DFT results

Crystal, System, Method, Remark, ¹⁷⁷Hf Fermi contact hyperfine interaction [MHz], ¹⁷⁷Hf anisotropic hyperfine parameter b (A∥ = a + 2b) [MHz]
ferroelectric orthorhombic HfO2, "H–La defect pair (H_i–La_Hf), charge +1, spin 1/2, about C1 symmetry, nucleus: Hf with 7 O at 2.02 to 2.24 Å, 2.11 Å from the atom with the most spin", r²SCAN on HSE06 geometries, "a lower, rearranged state exists; the electron may be partly the host's own; the isotropic part lacks core polarization", -21.6, -0.87